Computed values

Task: estimate the HSE06 result for monoclinic Cd3Zn2Te5 (space group Cm, no. 8).
Answer: shear modulus (VRH average) 17.87 GPa, modulus of elasticity (Hill average) 47.00 GPa, Poisson's ratio (Hill) 0.315, longitudinal sound speed in the polycrystalline material 3.430 km s⁻¹, polycrystalline transverse sound velocity 1.783 km s⁻¹ and elastic Debye temperature θD 185.8 K

Task: estimate the PET-OMAD-S (machine-learned potential) result for Cd3Zn3S2TeSe3 (space group Pm).
Answer: shear modulus (VRH average) 20.60 GPa, modulus of elasticity (Hill average) 55.10 GPa, highest Γ-point phonon frequency of the simulation cell 305.1 cm-1, mixing enthalpy with respect to Pm Cd3Zn3S2Se4 and Pm Cd3Zn3S2Te4 -8.398 meV/atom, Poisson's ratio (Hill) 0.337 and longitudinal sound speed in the polycrystalline material 3.958 km s⁻¹

Q: What does PET-MAD-S 1.6 (machine-learned potential) give for tetragonal CaRh2Al2 (space group P4/mbm, no. 127)?
A: The shear modulus (VRH average) is 50.24 GPa, the modulus of elasticity (Hill average) is 133.0 GPa, the elastic tensor component C11 is 215.2 GPa, the elastic tensor component C12 is 105.2 GPa, the elastic tensor component C13 is 61.22 GPa and the elastic tensor component C33 is 244.2 GPa.

Q: What does PET-MAD-S 1.6 (machine-learned potential) give for monoclinic Cu2HfSeS2 (space group P21/m, no. 11)?
A: The shear modulus (VRH average) is 24.08 GPa, the modulus of elasticity (Hill average) is 62.45 GPa, the highest Γ-point phonon frequency of the simulation cell is 343.2 cm-1, the mixing enthalpy with respect to P21/m Cu2HfS3 and P21/m Cu2HfSe3 is 5.052 meV/atom, the Poisson's ratio (Hill) is 0.297 and the longitudinal sound speed in the polycrystalline material is 3.684 km s⁻¹.

Task: estimate the MACE-MPA-0 (machine-learned potential) result for cubic YNp3H8 (space group Pm-3m, no. 221).
Answer: shear modulus (VRH average) 29.65 GPa, modulus of elasticity (Hill average) 77.77 GPa, highest Γ-point phonon frequency of the simulation cell 1057 cm-1, mixing enthalpy with respect to Fm-3m NpH2 and Fm-3m YH2 7.534 meV/atom, Poisson's ratio (Hill) 0.311 and longitudinal sound speed in the polycrystalline material 3.426 km s⁻¹

Q: What does PBE0 give for tetragonal hafnium titanate (space group I41md, no. 109)?
A: The shear modulus (VRH average) is 109.0 GPa, the modulus of elasticity (Hill average) is 282.4 GPa, the mixing enthalpy with respect to P42/mnm TiO2 and P42/mnm HfO2 is 25.46 meV/atom, the Poisson's ratio (Hill) is 0.295, the longitudinal sound speed in the polycrystalline material is 7.303 km s⁻¹ and the polycrystalline transverse sound velocity is 3.938 km s⁻¹.

Q: What does PET-OMAD-S+D3(BJ) (machine-learned potential) give for monoclinic TaMoReS6 (space group Cm, no. 8)?
A: The shear modulus (VRH average) is 45.97 GPa, the modulus of elasticity (Hill average) is 114.0 GPa and the Poisson's ratio (Hill) is 0.240.

Q: What does PET-OMat-S (machine-learned potential) give for monoclinic TiNb2Si3Ge3 (space group C2, no. 5)?
A: The shear modulus (VRH average) is 102.1 GPa, the modulus of elasticity (Hill average) is 248.5 GPa, the highest Γ-point phonon frequency of the simulation cell is 339.6 cm-1, the mixing enthalpy with respect to C222 TiNb2Ge6 and C222 TiNb2Si6 is 27.15 meV/atom, the Poisson's ratio (Hill) is 0.217 and the longitudinal sound speed in the polycrystalline material is 6.648 km s⁻¹.

Q: What does MACE-MPA-0 (machine-learned potential) give for monoclinic Co3PtPd2 (space group C2/m, no. 12)?
A: The shear modulus (VRH average) is 79.47 GPa, the modulus of elasticity (Hill average) is 210.7 GPa, the Poisson's ratio (Hill) is 0.326, the longitudinal sound speed in the polycrystalline material is 5.063 km s⁻¹, the polycrystalline transverse sound velocity is 2.572 km s⁻¹ and the elastic Debye temperature θD is 360.7 K.

Q: What does PET-OMat-S (machine-learned potential) give for rhombohedral NiCuF6 (space group R-3, no. 148)?
A: The shear modulus (VRH average) is 35.47 GPa, the modulus of elasticity (Hill average) is 81.92 GPa, the elastic tensor component C11 is 75.31 GPa, the elastic tensor component C12 is -4.83 GPa, the elastic tensor component C13 is 35.81 GPa and the elastic tensor component C33 is 110.8 GPa.

Task: estimate the PBEsol result for rhombohedral Sr4NiO6 (space group R-3c, no. 167).
Answer: shear modulus (VRH average) 56.81 GPa, modulus of elasticity (Hill average) 143.7 GPa, elastic tensor component C11 171.8 GPa and elastic tensor component C12 65.76 GPa

Task: estimate the PET-OMat-S (machine-learned potential) result for MgScAu2Si2 (space group P-6m2).
Answer: shear modulus (VRH average) 39.54 GPa, modulus of elasticity (Hill average) 104.4 GPa, elastic tensor component C11 184.1 GPa, elastic tensor component C12 87.32 GPa, elastic tensor component C13 60.61 GPa and elastic tensor component C33 117.6 GPa

Q: What does PET-OMAD-S (machine-learned potential) give for monoclinic Cu2ZrTeS2 (space group C2/m, no. 12)?
A: The shear modulus (VRH average) is 22.09 GPa, the modulus of elasticity (Hill average) is 57.94 GPa, the highest Γ-point phonon frequency of the simulation cell is 354.3 cm-1, the mixing enthalpy with respect to C2/m Cu2ZrTe3 and C2/m Cu2ZrS3 is 23.34 meV/atom, the Poisson's ratio (Hill) is 0.312 and the longitudinal sound speed in the polycrystalline material is 3.741 km s⁻¹.

Q: What does PET-MAD-S 1.6 (machine-learned potential) give for tetragonal Li2RaGeSe4 (space group I-42m, no. 121)?
A: The shear modulus (VRH average) is 15.47 GPa, the modulus of elasticity (Hill average) is 41.11 GPa, the elastic tensor component C11 is 57.56 GPa, the elastic tensor component C12 is 30.13 GPa, the elastic tensor component C13 is 32.53 GPa and the elastic tensor component C33 is 53.63 GPa.

Task: estimate the PET-MAD-S 1.6 (machine-learned potential) result for triclinic Ag2Sn3SiAs6 (space group P1, no. 1).
Answer: shear modulus (VRH average) 21.26 GPa, modulus of elasticity (Hill average) 56.50 GPa, highest Γ-point phonon frequency of the simulation cell 370.4 cm-1, mixing enthalpy with respect to Cc AgSn2As3 and Cc AgSi2As3 7.310 meV/atom, Poisson's ratio (Hill) 0.329 and longitudinal sound speed in the polycrystalline material 3.894 km s⁻¹

Task: estimate the MACE-MPA-0 (machine-learned potential) result for hexagonal Ti6Si2C (space group P-62m, no. 189).
Answer: shear modulus (VRH average) 73.25 GPa, modulus of elasticity (Hill average) 187.5 GPa, elastic tensor component C11 212.6 GPa, elastic tensor component C12 104.2 GPa, elastic tensor component C13 103.8 GPa and elastic tensor component C33 228.9 GPa